a-SiO2 with an OH site density of 4.1 sites/nm², reaction [C8H10O2Si]H* + RuO4 → [C8H10O2Si]ORuO2(OH)* at a full inhibitor layer of trimethoxy(phenyl)silane (bound by SiPh(OMe)3 + H* → SiC8H11O2* + CH4O; 2.1 per nm²), less one molecule per cell,, 1.45 nm² cell by r2SCAN+rVV10 (remark: not checked against measurements; a lower path may exist; one patch of a glass that a learned potential made; the reference layer relaxed to a lower form; the slab has a lower form) → apparent barrier (transition state vs. separated reactants) 0.51 eV, reaction barrier from the adsorbed state 1.11 eV
substrate-free HfO2 film with a thickness of 6 cation layers, cut parallel to the (100) plane of the polar Pca21 crystal, polar axis c, with 1 × (O added as a peroxide) on each face per 25 Å² cell by one-shot HSE06 on r2SCAN+rVV10 orbitals and geometries (remark: not checked against measurements) → γ_surf (mean of both faces, relative to the crystal and free O2 at 0 K) 1.7 J m-2, excess energy over the bulk monoclinic (P21/c) polymorph and free O2 molecules at 0 K 521.0 meV per cation, ΔE_bulk of the parent phase relative to the m-phase (P21/c) 71.9 meV per cation, peroxide formation energy per added O, referenced to the clean slab and O2 (negative = exothermic) 0.281 eV, ionisation potential shift relative to the clean slab (measured from the bulk valence band maximum, averaged over the two faces) -0.23 eV